DFT results

PBE0-D3(BJ)//ωB97X-D3(BJ) gives gaseous RuOCl⁺ (singlet, cation of: chlorooxoruthenium) an electronic energy difference (triplet minus singlet) of 0.36 eV and an electronic energy of the quintet relative to the singlet of 0.31 eV. PBE0-D3(BJ)//ωB97X-D3(BJ) predicts that gaseous Ru(C2H4)(CO)2 (name: dicarbonyl(ethylene)ruthenium) has an electronic energy difference (triplet minus singlet) of 0.43 eV. B2GP-PLYP-D3(BJ)//ωB97X-D3(BJ) predicts that gaseous Ta(SH)4⁻ (singlet, anion of: tetrakis(sulfanyl)tantalum) (remark: a ground state's spin is unsure) has an electronic energy difference (triplet minus singlet) of 0.09 eV. B2GP-PLYP-D3(BJ)//ωB97X-D3(BJ) predicts that gaseous ZrF(NMe2)2⁻ (singlet, anion of: bis(dimethylamido)fluorozirconium) has an electronic energy difference (triplet minus singlet) of 0.67 eV. PBE0-D3(BJ)//ωB97X-D3(BJ) gives gaseous Sb(SiMe3)2⁺ (singlet, cation of: bis(trimethylsilyl)antimony) (remark: a ground state's spin is unsure) an electronic energy difference (triplet minus singlet) of 0.00 eV. PBE0-D3(BJ)//ωB97X-D3(BJ) gives gaseous CHBr (name: bromomethylene) (remark: a ground state's spin is unsure) an electronic energy difference (triplet minus singlet) of -0.05 eV. PBE0-D3(BJ)//ωB97X-D3(BJ) predicts that gaseous PtBr3⁺ (singlet, cation of: platinum tribromide) has an electronic energy difference (triplet minus singlet) of 0.17 eV. PBE0-D3(BJ)//ωB97X-D3(BJ) predicts that gaseous VCl3(NMe2)⁺ (singlet, cation of: trichloro(dimethylamido)vanadium) has an electronic energy difference (triplet minus singlet) of 0.51 eV. ωB97M-V//ωB97X-D3(BJ) gives gaseous LaCp (name: (cyclopentadienyl)lanthanum) (remark: a ground state's spin is unsure; spin-contaminated) an electronic energy difference (triplet minus singlet) of 0.10 eV. PBE0-D3(BJ)//ωB97X-D3(BJ) gives gaseous Rh(C4H6)⁻ (singlet, anion of: (butadiene)rhodium) (remark: a ground state's spin is unsure) an electronic energy difference (triplet minus singlet) of -0.11 eV. r2SCAN-D4//ωB97X-D3(BJ) gives gaseous Fe(chd)(CO)2 (name: dicarbonyl(1,3-cyclohexadiene)iron) (remark: the triplet is spin-contaminated, so the true gap may differ much; a ground state's spin is unsure) an electronic energy difference (triplet minus singlet) of 0.29 eV. ωB97M-V//ωB97X-D3(BJ) gives gaseous TaO(OH) (name: hydroxooxotantalum) (remark: spin-contaminated) an electronic energy difference (triplet minus singlet) of 0.39 eV. PBE0-D3(BJ)//ωB97X-D3(BJ) gives gaseous Ru(OAc)3⁻ (singlet, anion of: tris(acetato)ruthenium) an electronic energy difference (triplet minus singlet) of 0.20 eV. B2GP-PLYP-D3(BJ)//ωB97X-D3(BJ) predicts that gaseous HfCp2(OMe)⁻ (singlet, anion of: bis(cyclopentadienyl)(methoxo)hafnium) (remark: more diffuse functions might bind the anion more; the ion is at best metastable) has an electronic energy difference (triplet minus singlet) of 0.80 eV. r2SCAN-D4//ωB97X-D3(BJ) gives gaseous HfEtCl (name: chloro(ethyl)hafnium) (remark: the spin-orbit correction may lower a closed shell slightly too much) an electronic energy difference (triplet minus singlet) of 0.29 eV. ωB97M-V//ωB97X-D3(BJ) gives gaseous Sc(SH) (name: (sulfanyl)scandium) (remark: a ground state's spin is unsure; spin-contaminated) an electronic energy difference (triplet minus singlet) of 0.15 eV. r2SCAN-D4//ωB97X-D3(BJ) predicts that gaseous TaO(OMe) (name: methoxooxotantalum) has an electronic energy difference (triplet minus singlet) of 0.26 eV. ωB97M-V//ωB97X-D3(BJ) predicts that gaseous Ti(NMe2)(OH)2⁻ (singlet, anion of: (dimethylamido)dihydroxotitanium) (remark: a ground state's spin is unsure) has an electronic energy difference (triplet minus singlet) of 0.14 eV. B2GP-PLYP-D3(BJ)//ωB97X-D3(BJ) predicts that gaseous TaCl2(OH) (name: dichloro(hydroxo)tantalum) (remark: a ground state's spin is unsure) has an electronic energy difference (triplet minus singlet) of 0.09 eV. PBE0-D3(BJ)//ωB97X-D3(BJ) gives gaseous Mo(PhEt)(CO)2 (name: dicarbonyl(ethylbenzene)molybdenum) an electronic energy difference (triplet minus singlet) of 0.37 eV. B2GP-PLYP-D3(BJ)//ωB97X-D3(BJ) predicts that gaseous NbO(OH)2⁻ (singlet, anion of: dihydroxooxoniobium) has an electronic energy difference (triplet minus singlet) of 0.49 eV. ωB97M-V//ωB97X-D3(BJ) gives gaseous Sc(NH2) (name: amidoscandium) an electronic energy difference (triplet minus singlet) of 0.37 eV. ωB97M-V//ωB97X-D3(BJ) predicts that gaseous La(OMe)2⁻ (singlet, anion of: dimethoxolanthanum) has an electronic energy difference (triplet minus singlet) of 0.66 eV. B2GP-PLYP-D3(BJ)//ωB97X-D3(BJ) predicts that gaseous PtO(OH)2 (name: dihydroxooxoplatinum) has an electronic energy difference (triplet minus singlet) of 0.87 eV. ωB97M-V//ωB97X-D3(BJ) predicts that gaseous Ta(NH2)3 (name: triamidotantalum) has an electronic energy difference (triplet minus singlet) of 0.26 eV. r2SCAN-D4//ωB97X-D3(BJ) predicts that gaseous ZrCpF2⁻ (singlet, anion of: (cyclopentadienyl)difluorozirconium) has an electronic energy difference (triplet minus singlet) of 0.07 eV. ωB97M-V//ωB97X-D3(BJ) gives gaseous TaOCl2⁻ (singlet, anion of: dichlorooxotantalum) an electronic energy difference (triplet minus singlet) of 0.32 eV. B2GP-PLYP-D3(BJ)//ωB97X-D3(BJ) gives gaseous Ir(C2H4)⁻ (singlet, anion of: (ethylene)iridium) (remark: a ground state's spin is unsure) an electronic energy difference (triplet minus singlet) of 0.06 eV. B2GP-PLYP-D3(BJ)//ωB97X-D3(BJ) gives gaseous Cu(CO)⁻ (singlet, in loosely held pieces, anion of: carbonylcopper) (remark: a ground state's spin is unsure) an electronic energy difference (triplet minus singlet) of 0.44 eV. PBE0-D3(BJ)//ωB97X-D3(BJ) predicts that gaseous Zr(NH2)(NMe2) (name: amido(dimethylamido)zirconium) (remark: a ground state's spin is unsure) has an electronic energy difference (triplet minus singlet) of -0.02 eV. B2GP-PLYP-D3(BJ)//ωB97X-D3(BJ) predicts that gaseous PdF3⁻ (singlet, anion of: palladium trifluoride) has an electronic energy difference (triplet minus singlet) of 0.30 eV. PBE0-D3(BJ)//ωB97X-D3(BJ) gives gaseous IrO2F (name: fluorodioxoiridium) an electronic energy difference (triplet minus singlet) of 0.22 eV.